rVV10 gives carbon dioxide phase III (pressure: 2 GPa) a hole mass (harmonic mean over directions) of 2.341 m_e.
TASK gives AsCl5 (C2/m) (at 0.5 GPa) (remark: doubtful) a hole mass (harmonic mean over directions) of 1.490 m_e.
r2SCAN gives MgGa2HfN4 (P2/m) (remark: doubtful) a hole mass (harmonic mean over directions) of 0.690 m_e.
r2SCAN+D3(BJ) gives In4Ga2Se5S (P3m1) (uniaxial ε_[1-100] = +2.4%, ε⊥ = 0) a hole mass (harmonic mean over directions) of 0.241 m_e, an energy relative to the unstrained cell of 3.687 meV/atom and a uniaxial stress, positive in tension of 1.848 GPa.
PBEsol gives Cs2InF5 (P4/mmm) (remark: doubtful) a hole mass (harmonic mean over directions) of 5.226 m_e.
rev-vdW-DF2 gives silicon dioxide (P21/c) ((100) plane strained biaxially by -0.75%) a hole mass (harmonic mean over directions) of 2.814 m_e.
PBEsol predicts that BaCa3Ge4O12 (Pm) ((100) plane strained biaxially by -3.6%) (remark: doubtful) has a hole mass (harmonic mean over directions) of 1.108 m_e and an energy relative to the unstrained cell of 33.88 meV/atom.
r2SCAN+D3(BJ) predicts that CFN (I4mm) (remark: doubtful) has a hole mass (harmonic mean over directions) of 4.006 m_e.
EV93 gives CsCl-type CsBr (Pm-3m) (-0.8% biaxial strain in the (110) plane) (remark: doubtful) a hole mass (harmonic mean over directions) of 1.541 m_e.
r2SCAN+D3(BJ) gives C9H7N3OS (P-1) a hole mass (harmonic mean over directions) of 4.168 m_e.
PBEsol gives Na2PbSiSe4 (I-42m) a hole mass (harmonic mean over directions) of 0.392 m_e and a median energy of the optical transitions of 4.187 eV.
r2SCAN gives Rb2CsNbO4 (I-42m) (+4.5% shear strain between [001] and [100]) (remark: doubtful) a hole mass (harmonic mean over directions) of 3.007 m_e.
r2SCAN+rVV10 predicts that tetragonal bismuth oxide bromide (P4/nmm) has a hole mass (harmonic mean over directions) of 0.982 m_e.
r2SCAN predicts that C2H7N3O2 (P-1) (remark: doubtful) has a hole mass (harmonic mean over directions) of 3.455 m_e.
HISS predicts that BaSrHf2O6 (R3m) (remark: doubtful) has a hole mass (harmonic mean over directions) of 1.196 m_e.
LDA gives SrTiV2O8 (C2/m) a hole mass (harmonic mean over directions) of 2.144 m_e.